First-principles data

With HISS+SOC, we obtain for In4GaP4Sb (space group Imm2) an electron effective mass of 0.09 mₑ.